Simulation summary

Crystal  Space group  System  Functional  Remark  Result
W8Hg  I4/mmm  +3.6% uniaxial strain along [001]  CHGNet 0.3.0 (machine-learned potential)  without LO-TO splitting  ω_max(Γ) 174 cm^-1
tetragonal GeSi2  I41/amd  -2% uniaxial strain along [100]  hybrid DFT (HSE06)  -  calculated direct gap Eg,dir 1.003 eV
orthorhombic Fr4AuBr3 (francium gold bromide)  Cmmm  -  r²SCAN+SOC  -  calculated bandgap energy 3.4 eV
AuH4WNS4  I-4  -  HSE06+D3(BJ)  without LO-TO splitting  ω_max(Γ) 3415 cm^-1
triclinic Cd4MgSe4S  P1  -  DFT (PBEsol)  -  calculated bandgap energy 1.0 eV
rhombohedral Be2Cd3Se5 (beryllium cadmium selenide)  R3m  -  DFT (r2SCAN)  -  lowest optical-branch frequency at the BZ center (negative for an imaginary mode) 22.73 cm^-1
tetragonal intermetallic Ir5ZnAl4  P4/mmm  -  BEEF-vdW  -  formation energy per atom -0.8 eV/atom
CdInPSe  R3m  -  DFT (PBEsol)  -  volume per atom 27 Å^3/atom
YSc2Ga2N5  R-3m  -  r²SCAN+D3(BJ)  -  hole effective mass mh* harmonically averaged over directions 0.683 m_0
hafnium indium carbide MAX phase  P63/mmc  -  DFT-LDA  -  volume per atom 17 Å^3/atom
rhombohedral NaLiNb2O6 (sodium lithium niobium oxide)  R3  -  r²SCAN+D3(BJ)-ATM  -  volume per atom 12 Å^3/atom
rhombohedral AlCdPSe  R3m  on the lattice of ZnAlPSe  DFT (r2SCAN)  -  lowest optical-branch frequency at the BZ center (negative for an imaginary mode) 38.55 cm^-1
TiTa2V3N6  P3m1  -  DFT (PBEsol)  -  incompressibility 337 GPa
ScGaZnO4  R3m  -  HISS  -  calculated bandgap energy 5.1 eV
triclinic La3AuS6 (lanthanum gold sulfide)  P-1  -2.4% biaxial strain in the (001) plane  DFT (PBEsol)  -  calculated bandgap energy 0.7 eV
monoclinic NbTa3N4O4  Cm  -  DFT (PBEsol)  -  static εr 43
orthorhombic SnCdCu2S2Te2  Fmm2  at 0.5 GPa  DFT-LDA  -  D(E) averaged from about 0.2 eV below to about 0.2 eV above EF 0.091 states/eV per atom
monoclinic intermetallic Pd7Au  C2/m  -  PET-MAD-S 1.6 (machine-learned potential)  -  incompressibility 158 GPa
Ge3Sn2S5Se5  P3m1  -  HSE06+D3(BJ)  -  average electron effective mass 0.38 m_0
LaAuS2  P21/m  +3.6% uniaxial strain along [100], other dimensions held  DFT (PBEsol)  -  average nearest-neighbor distance 2.597 angstrom; shortest La–neighbor distance in the first coordination shell 2.878 angstrom; distance from lanthanum to the furthest atom in its first coordination sphere 2.932 angstrom
ScNi2B2  C2/c  on the lattice of YNi2B2  DFT (PBEsol)  -  EPC constant λ 0.573; electron mean free path at 300 K 2.796 nm
tetragonal Ca3W2N6 (calcium tungsten nitride)  I4/mmm  -1.2% biaxial strain in the (001) plane  hybrid DFT (HSE06)  -  D(E) averaged from about 0.4 eV below to about 0.4 eV above EF 0.056 states/eV per atom; E_strain 4.521 meV atom⁻¹; half-trace of the in-plane stress tensor (compression negative) -4.519 GPa
tetragonal intermetallic Pd2AuCu3  P4/mmm  -  DFT (PBEsol)  -  volume per atom 13 Å^3/atom
rhombohedral Pb5Se4Te  R-3m  at 8 GPa  LAK  -  calculated bandgap energy 0.7 eV